DFT results

Crystal & Space group & System & Method & Remark & Result \\
\hline
SiO$_2$(101)-supported Mn_3 (α-cristobalite phase, 2.4 –OSiMe3 and 2.4 –OH per nm² of surface) & - & adsorbed without reacting with the surface & DFT (PBEsol) & the same calculation in r2SCAN+rVV10 missed its lab check; may include a change of the surface itself; an atom lies within the surface; rests on an intact structure that is metastable against reacting with the surface; its magnetic state differs between methods; the flat form isn't level & relative energy of the upright or heaped isomer with respect to the flat-lying isomer -0.84 eV \\
InGaAs2 & - & recoiling Ga atom, CuAu-ordered zinc blende structure, bonded to 4 As, 144-atom cell at 0 K, kicked about 3° off [-1-1-1], 68° from pointing at a bonded neighbour, on a line that passes 2.2 Å from the In atom 3.5 Å ahead, one trajectory after a recoil of 7.57 eV & r2SCAN molecular dynamics & - & shortest Ga-In interatomic distance in the supercell during the trajectory 2.58 Å; In–In distance of closest approach in the simulation cell 3.49 Å \\
BiSbTe$_3$ & P2/m & magnesium incorporated on the antimony sublattice, ordered compound, μ$_i$ set to the pure elements & hybrid DFT (HSE06) & an unsure finite-size correction; not checked against measurements & formation energy with the Fermi level at midgap -1.70 eV; most stable charge state with the Fermi level at midgap -1 e; ΔE$_f$(q = -1) with the Fermi energy at the VBM -1.38 eV \\
silver atom replacing aluminum at the Σ3 [1$\bar{1}$0](112) symmetric tilt grain boundary in RhAl of CsCl type & - & solute swapped for an Al atom 1.3 Å from the plane of the boundary, one per 0.87 nm² of boundary area & DFT (r2SCAN) & not checked against measurements & segregation energy E$_{seg}$ (zero: solute substituting in bulk RhAl, negative: bound) -0.42 eV \\